First-principles data

Q: What does MS2 give for SiC in P63/mmc (remark: doubtful: it includes the strain energy of another functional's geometry)?
A: The energy relative to the P3m1 structure is 632.6 meV/atom.